Simulation summary

[vdW-DF2] SrWF6 (space group R-3m): ΔHf = -3.16 eV/atom
[PET-OMat-S (machine-learned potential)] YPd2Sb (space group P6_3/mmc): ΔHf = -0.89 eV/atom
[PBEsol] AlCo3Ag (space group R3m): ΔHf = 0.11 eV/atom
[LDA] Pt2CuGa (space group P4/mmm): ΔHf = -0.49 eV/atom
[r²SCAN+D3(BJ)] Nb4SSe6Te (space group Cm): ΔHf = -0.96 eV/atom
[PET-OMat-S (machine-learned potential)] ordered Si0.8Ge0.2S0.2Se1.8 (space group Cm) (remark: doubtful: it includes the strain energy of another functional's geometry): ΔHf = -0.28 eV/atom
[PET-OMat-S (machine-learned potential)] ordered Hf0.2Ti0.8C (space group R-3m): ΔHf = -0.87 eV/atom
[SevenNet-0 (machine-learned potential)] Na2TeO4 (space group I4/mmm): ΔHf = -1.37 eV/atom [observed: Na2TeO4 (phase not stated): formation enthalpy -313 kcal/mol (298 K)]
[BEEF-vdW] La4AgO7 (space group C2/m) (remark: doubtful: it includes the strain energy of another functional's geometry): ΔHf = -2.96 eV/atom
[TM] In3Au2Sb5 (space group C2/m) (remark: doubtful: it includes the strain energy of another functional's geometry): ΔHf = 0.01 eV/atom
[rMS-RPBEl] Ru4Ir3RhCo2 (space group C2) (remark: doubtful: it includes the strain energy of another functional's geometry): ΔHf = 0.05 eV/atom
[rev-vdW-DF2] YIn2BiTe4 (space group P2/m) (remark: doubtful: it includes the strain energy of another functional's geometry): ΔHf = -0.62 eV/atom